First-principles data

NiBr + Br⁻ channel of DEA to gaseous NiBr2 by CCSD(T)//ωB97X-D3(BJ) (remark: not checked against measurements) -> thermochemical threshold energy at 0 K -0.07 eV
gas-phase ion-pair dissociation e⁻ + SbClBr → SbBr⁺ + Cl⁻ + e⁻ by r2SCAN-D4//ωB97X-D3(BJ) (remark: not checked against measurements) -> thermochemical threshold energy at 0 K 7.97 eV
dissociative electron attachment to gas-phase P(NCO)3 producing P(NCO)2⁻ and NCO by B2GP-PLYP-D3(BJ)//ωB97X-D3(BJ) (remark: not checked against measurements) -> thermochemical threshold energy at 0 K 2.02 eV
Fe(C2H4)(CO)3⁺ + CO + 2e⁻ channel in electron ionization of gas-phase Fe(C2H4)(CO)4 by B2GP-PLYP-D3(BJ)//ωB97X-D3(BJ) (remark: not checked against measurements; the double hybrid and the other functionals disagree; a ground state's spin is unsure) -> thermochemical threshold energy at 0 K 10.22 eV
the gas-phase dissociative electron attachment e⁻ + AlMe3(NH3) → AlMe2(NH3) + CH3⁻ by r2SCAN-D4//ωB97X-D3(BJ) (remark: not checked against measurements) -> thermochemical threshold energy at 0 K 3.50 eV
gas-phase ion-pair formation e⁻ + HfCl2(NMe2)2 → HfCl(NMe2)2⁺ + Cl⁻ + e⁻ by B2GP-PLYP-D3(BJ)//ωB97X-D3(BJ) (remark: not checked against measurements) -> thermochemical threshold energy at 0 K 7.93 eV
electron-induced heterolytic cleavage of gas-phase IrO into the Ir cation and the O anion by r2SCAN-D4//ωB97X-D3(BJ) (remark: not checked against measurements; a ground state's spin is unsure) -> thermochemical threshold energy at 0 K 12.29 eV
the gas-phase dissociative electron attachment e⁻ + CFCl3 → CCl3 + F⁻ by PBE0-D3(BJ)//ωB97X-D3(BJ) (remark: not checked against measurements) -> thermochemical threshold energy at 0 K 1.10 eV
gas-phase dissociative ionization e⁻ + SiH2(nBu) → SiH2⁺ + nBu + 2 e⁻ by r2SCAN-D4//ωB97X-D3(BJ) (remark: not checked against measurements) -> thermochemical threshold energy at 0 K 11.61 eV
F-atom loss on electron ionization of gaseous SiF3(O2CH) (products: SiF2(O2CH)⁺ + F + 2 e⁻) by PBE0-D3(BJ)//ωB97X-D3(BJ) (remark: not checked against measurements) -> thermochemical threshold energy at 0 K 13.86 eV
gas-phase electron-impact dissociative ionization Pt(CO)2(NH3) + e⁻ → NH3⁺ + Pt(CO)2 + 2e⁻ by B2GP-PLYP-D3(BJ)//ωB97X-D3(BJ) (remark: not checked against measurements) -> thermochemical threshold energy at 0 K 10.55 eV
gas-phase dissociative ionization e⁻ + Zr(iPr)(OMe)3 → Zr(OMe)3 + iPr⁺ + 2 e⁻ by B2GP-PLYP-D3(BJ)//ωB97X-D3(BJ) (remark: not checked against measurements) -> thermochemical threshold energy at 0 K 10.02 eV
GaCl(NH3) + Cl⁻ channel of DEA to gaseous GaCl2(NH3) by CCSD(T)//ωB97X-D3(BJ) (remark: not checked against measurements) -> thermochemical threshold energy at 0 K -0.99 eV
electron-attachment-induced fragmentation of vapor-phase RuS2 into RuS⁻ and neutral S by CCSD(T)//ωB97X-D3(BJ) (remark: not checked against measurements; some of this molecule's thresholds have a large triples correction; a ground state's spin is unsure) -> thermochemical threshold energy at 0 K 2.13 eV
gas-phase electron-impact dissociative ionization e + C2H4 → CH2⁺ + CH2 + 2e, parent molecule: ethylene by CCSD(T)//ωB97X-D3(BJ) -> thermochemical threshold energy at 0 K 17.74 eV
gas-phase dissociative electron attachment e⁻ + VCl3(NHMe) → VCl2(NHMe)⁻ + Cl by r2SCAN-D4//ωB97X-D3(BJ) (remark: not checked against measurements) -> thermochemical threshold energy at 0 K 2.16 eV
gas-phase dissociative electron attachment e⁻ + SiMe2(OEt) → SiMe(OEt)⁻ + CH3 by ωB97M-V//ωB97X-D3(BJ) (remark: not checked against measurements) -> thermochemical threshold energy at 0 K 2.09 eV
gas-phase dissociative ionization e⁻ + Ru(NMe2)2 → Ru(NMe2)⁺ + NMe2 + 2 e⁻ by ωB97M-V//ωB97X-D3(BJ) (remark: not checked against measurements; a ground state's spin is unsure) -> thermochemical threshold energy at 0 K 9.53 eV
the gas-phase dissociative ionization e⁻ + SiCl3(StBu) → SiCl2(StBu) + Cl⁺ + 2 e⁻ by PBE0-D3(BJ)//ωB97X-D3(BJ) (remark: not checked against measurements) -> thermochemical threshold energy at 0 K 17.46 eV
the gas-phase dissociative ionization e⁻ + RhMe2 → RhMe⁺ + CH3 + 2 e⁻ by PBE0-D3(BJ)//ωB97X-D3(BJ) (remark: not checked against measurements) -> thermochemical threshold energy at 0 K 10.21 eV
gas-phase dissociative ionization e⁻ + MgCl(NHtBu) → MgCl + NHtBu⁺ (rearranged) + 2 e⁻ by r2SCAN-D4//ωB97X-D3(BJ) (remark: not checked against measurements) -> thermochemical threshold energy at 0 K 8.08 eV
gas-phase dissociative ionization e⁻ + SiMe2(nBu) → SiMe2⁺ + nBu + 2 e⁻ by ωB97M-V//ωB97X-D3(BJ) (remark: not checked against measurements) -> thermochemical threshold energy at 0 K 10.17 eV
the gas-phase dissociative ionization e⁻ + RhF(CO)2 → Rh(CO)2⁺ + F + 2 e⁻ by PBE0-D3(BJ)//ωB97X-D3(BJ) (remark: not checked against measurements; a ground state's spin is unsure) -> thermochemical threshold energy at 0 K 12.16 eV
gas-phase dissociative electron attachment e⁻ + B(CH2tBu)Cl2 → BCl2⁻ + CH2tBu by PBE0-D3(BJ)//ωB97X-D3(BJ) (remark: not checked against measurements) -> thermochemical threshold energy at 0 K 3.08 eV